1. Fe diffusion in bulk fcc Cu: RPBE (remark: the same calculation in r2SCAN missed its lab check) diffusion activation energy Q, including any defect formation 1.76 eV
2. V_O–S complex near the a-HfO2/a-In3GaZn2O8 interface, 0.1 Å deep in a-HfO2, measured from interface 1: HISS (remark: one site in one model; includes a wider rearrangement of the stack; the same calculation in HSE06 missed its lab check) thermodynamic charge-state transition energy (+4/+2) measured from the valence band top of amorphous In3GaZn2O8 1.97 eV, thermodynamic charge-state transition energy (+2/0) measured from the valence band top of amorphous In3GaZn2O8 2.08 eV
3. TaN [P-6m2], WC prototype, relaxed (0001)[1-100] shear at fixed hydrostatic pressure P = 4 GPa, stress and strain referenced to the unsheared crystal at P: r²SCAN lowest phonon frequency at 14% shear strain (small-supercell wavevectors, translational modes excluded, negative if imaginary) 3.30 THz
4. aqueous cleavage of the Si-Ge bond of Si(OSiH3)2(GeH3)-GeH3 (a cluster model of SiGe under its native oxide) by water, extra explicit H2O: 3, medium: pure water, mechanism: direct with no adduct: PBE0-D3(BJ)/SMD//B3LYP-D4 (remark: this method missed its lab check; in ωB97M-V/SMD it lies below a neighboring minimum, so is no barrier from that side) G_rel of the 2nd TS (H transfer, 25 °C, reference: reactants at infinite separation) 43.7 kJ mol⁻¹
5. a-In-Ga-O (cation ratio In:Ga = 3:1), O atom (bonded to 4 In at 2.10 to 2.26 Å), defect-free, melt-quenched sample 3: r²SCAN (remark: such values missed their lab check; a learned potential made the glass) C_Q (e²qQ/h) of ¹⁷O -1.60 MHz, asymmetry parameter of the nuclear quadrupole interaction 0.12
6. GaN(0001) slab with a mixed top termination of 75% Ga–OH and 25% Ga–H2O, C atom (in C3H9Si; bonded to 3 H and Si; one of 3 alike) of the adsorbed product of the step O-H* + SiMe3(NMe2) → O-SiMe3* + HNMe2, adsorbed at an areal density of 0.95/nm²: r2SCAN+rVV10 (remark: the slab has an unscreened polarization field; the surface is metastable, as it has a lower form; the product may have lower forms) distance from C to its nearest bonded H neighbour 1.09 Å, d_max(C–H) 1.10 Å, carbon–silicon bond length 1.88 Å, vertical distance above the highest heavy atom of the adsorbate-free surface 2.5 Å
7. the gas-phase dissociative electron attachment e⁻ + SiI(OMe) → SiI + OCH3⁻: PBE0-D3(BJ)//ωB97X-D3(BJ) (remark: not checked against measurements) thermodynamic energy threshold E_thr at 0 K 3.05 eV
8. amorphous InGaZnO4 quenched at 3 K/ps, In atom (with a share of the trapped electrons; neighbours O at 2.07, 2.14, 2.20, 2.28 and 2.43 Å; nearest metal In at 2.85 Å; 1.89 Å from the defect) at an O vacancy holding one H (charge -1; as H on metal; the missing O was bonded to 3 In; nearest metals In at 1.9 Å, In at 1.9 Å, In at 2.0 Å, Zn at 2.9 Å and Ga at 3.5 Å): LAK on r2SCAN geometries (remark: such values missed their lab check, which had only other elements; a learned potential made the glass; metals trap two of the electrons, and in HSE06 such forms are almost never as stable as charge +1; includes a lasting rearrangement of the glass; the sign means little, as η is near 1) ¹¹⁵In C_Q -118 MHz, asymmetry parameter of the nuclear quadrupole interaction 0.97
9. CoSi [P213], Si-site Cl: PBEsol + defect scattering theory (remark: not checked against measurements; only the initial slope, as a whole at.% may add far less; may not be converged with the cell's size) residual resistivity per atomic percent in the dilute limit 536 μΩ cm per at.%
10. baddeleyite (ZrO2), Zr-site Sr, Δμ_i = 0 for all elements, relative to the elemental phases: rev-vdW-DF2 with HSE06 band edges (remark: not checked against measurements) defect formation energy with E_F halfway between the VBM and CBM 4.30 eV, favoured charge state with the Fermi energy at the middle of the band gap -2 e
11. gaseous MoCl4(NCMe), name: (acetonitrile)tetrachloromolybdenum: r2SCAN-D4//ωB97X-D3(BJ) (remark: the singlet is spin-contaminated, so the true gap is probably about twice this) electronic energy of the singlet state with respect to the triplet state 0.37 eV
12. α-cristobalite SiO2(101) with 4.9 single silanols per nm², C atom (bonded to 3 C and Y; one of 3 alike) of intact adsorbed Y(MeCp)3, coverage 0.61 per nm²: HSE06 ΔSCF on r2SCAN+rVV10 geometries (remark: not checked against measurements) core-level C 1s binding-energy shift (relative to C bonded to 3 C and Y in gaseous Y(MeCp)3) -0.50 eV
13. 3R-MoS2, Mo-site Si: r2SCAN+rVV10 with HSE06 band edges E(0/-) - E_VBM 0.40 eV, E_CBM - E(0/-) 1.03 eV, E(-/2-) - E_VBM 0.76 eV, E_CBM - E(-/2-) 0.67 eV
14. dissociative electron capture by gaseous RuFCl2 to give RuFCl + Cl⁻: B2GP-PLYP-D3(BJ)//ωB97X-D3(BJ) (remark: not checked against measurements; an electronic state is unsure) thermodynamic energy threshold E_thr at 0 K -1.19 eV
15. pristine (0001) facet of Ru, ordered monolayer of the alcohol C8H18O (R-OH → RO* + ½ H2, R = octyl), molecules packed at 4.54 per nm², 2 to a cell: optB88-vdW on rev-vdW-DF2 geometries (remark: not checked against measurements; noisy by about 0.05 eV) φ (uncoated substrate) 5.32 eV
16. surface reaction PH2_ads → PH_ads + H_ads on single-crystal Rh(211): harmonic transition-state theory on RPBE//rev-vdW-DF2 (remark: no saddle, as the path falls straight to the products) log10 of the forward rate constant in s⁻¹ at 200 °C 8.3, log10 of the forward rate constant in s⁻¹ at 300 °C 9.0, log10 of the forward rate constant in s⁻¹ at 400 °C 9.5, log10 of the backward rate constant in site⁻¹ s⁻¹ at 300 °C and unit coverages -0.8